According to PBEsol, Mg2GeO4 (C2/m) has an electron band mass of 0.32 m0.